We ran r²SCAN+rVV10 on polar orthorhombic (Pca21) HfO2 with Ce on 6.25% of the cation sites (clamped to the polar phase's (001) plane at +1% biaxial strain, in its own lowest orientation, one quasi-random Hf30Ce2O64 cell) and found that its mean net Bader charge of Ce is 2.41 e, its mean net Bader charge of Hf is 2.73 e and its mean net Bader charge of O is -1.36 e.